First-principles data

A thin (11-20)-oriented layer of Ni2AsI (slab thickness of about 8 Å, surface indexed in the ordered cell) was studied in DFT (LDA), where its mean density of states in a window of roughly ±0.2 eV centred on E_F equals 0.626 states/eV per atom.